First-principles data

Ti2FeAl [P4/mmm, No. 123] by r2SCAN -> lightness in the CIE L*a*b* color space 78, a* coordinate in CIELAB color space -2, colour coordinate b* -1, chroma in the CIE L*a*b* colour space 2
La3YCu2O8 [P4mm, No. 99] by r2SCAN -> modulus of rigidity 61.0 GPa, modulus of elasticity 160 GPa, Poisson's ratio ν 0.31, crystallographic density D_x 6.53 g/cm³, bulk modulus 142 GPa, universal anisotropy index (5G_V/G_R + K_V/K_R − 6) 1.4
Bi3SbTe6 [P21/m, No. 11] by r2SCAN+rVV10 -> bulk elastic modulus 26 GPa
C12H9ClN2O [P-1, No. 2] by r2SCAN+rVV10 shifted to the HSE06 gap -> optical absorption edge at 1 μm⁻¹ (direct transitions only) 3.59 eV, calculated energy difference ΔE (absorption onset minus band gap) 0.05 eV, optical absorption edge at 10 μm⁻¹ (direct transitions only) 3.67 eV, α at 589 nm (direct transitions only) 0.00 per μm, ideal solar cell efficiency for a 0.5 μm thick absorber with direct absorption only 0.9 %
La2MgCo9 [R3m, No. 160] by r2SCAN -> NN Co–Co separation 2.36 Å, shortest Mg–Co bond length 2.94 Å, shortest La–Co bond length 2.96 Å
SrMg2AuZn [I4mm, No. 107] by r2SCAN -> plasma energy 5.90 eV, root-mean-square Fermi velocity 7.53 ×10⁵ m/s, ρ_0λ product 11.6 ×10⁻¹⁶ Ω m², lowest plasma frequency ω_p 5.85 eV, largest principal value of ω_p 5.93 eV, best-axis ρλ 10.9 ×10⁻¹⁶ Ω m²
Cs2LiInCl6 [R-3m, No. 166] by r2SCAN + spin-orbit coupling -> energy separation of the spin-split valence bands 0.00 meV, valence-band spin-splitting coefficient α 0.00 eV Å, SOC-induced conduction-band spin splitting 0.00 meV, k-linear conduction-band spin-splitting coefficient 0.00 eV Å
DyPd2Ge [Pnma, No. 62] by r2SCAN -> reflectance (λ = 450 nm) 46 %, reflectance (λ = 550 nm) 54 %, reflectance (λ = 633 nm) 54 %, reflectance (λ = 650 nm) 54 %
HfPd5Sb [P4/mmm, No. 123] by r2SCAN -> occupation n_5p per Sb atom 3.4, centre of gravity of the occupied Sb 5p states with respect to the Fermi energy -4.20 eV
SrAlSn2 [P21/m, No. 11] by r2SCAN -> volume-specific absorption cross-section σ_abs/V of a small sphere in H₂O (400–700 nm) 10 μm²/μm³, volume-specific absorption cross-section σ_abs/V of a small sphere in H₂O (700–1350 nm) 6.1 μm²/μm³
Y2Ni12P7 [P-6] by r2SCAN -> elastic constant C11 306 GPa, elastic constant C12 143 GPa, elastic constant C13 123 GPa, elastic constant C33 278 GPa, elastic constant C44 73.9 GPa
Mn7Co [Im-3m, No. 229] by r2SCAN + spin-orbit coupling -> spin part of the magnetisation 0.59 T